Simulation summary

crystal, space group, case, method, remark, result
Ga4Mn, Im-3m, biaxially strained by -1% in the (110) plane, r2SCAN, not the ground state, volume 16.8 Å³ per atom
orthorhombic iron disilicide, -, biaxially strained by -1% in the (010) plane, PBEsol, doubtful: two programs disagree under PBEsol, electron effective mass 4.79 electron masses